First-principles data

[r2SCAN] CaZnGe(11-20) surface (P6_3/mmc, #194), 6.4 Å film: work function φ = 4.11 eV